formula; space group; case; method; volume [Å³ per atom]
LaPdSi; I41md, #109; uniaxially strained by +0.75% along [110]; PBEsol; 21.7